Simulation summary

cubic Al3Lu (space group Pm-3m, No. 221), carbon interstitial defect complexed with a lutetium monovacancy
functional: DFT-r2SCAN
remark: not checked against measurements
ΔEf relative to the most stable C site (Al-rich limit set by E_f = 0 for a native defect): 0.04 eV
ΔEf relative to the most stable C site (Lu-rich limit set by E_f = 0 for a native defect): 3.06 eV
ΔEf relative to the most stable C site (midpoint chemical potentials): 1.55 eV